Crystal; Space group; Functional; Result
LiNi2ZnH6; P4/mmm; r2SCAN; magnetic moment 0.0 μB/atom
ScMnCo₄; F4̄3m; r2SCAN; "highest magnetic moment on any atom 3.84 Bohr magnetons; saturation magnetic polarisation Js 1.48 T; magnitude of the spin polarization at the Fermi level 77 %; FM stabilisation energy against the most favourable competing order 120.7 meV per magnetic atom"
Cs₂PbSn; C2/c; r2SCAN+rVV10; magnetic moment 0.0 μB/atom
Na₂RuTaO₆; P2₁/c; HSE06; magnetic moment 0.0 μB/atom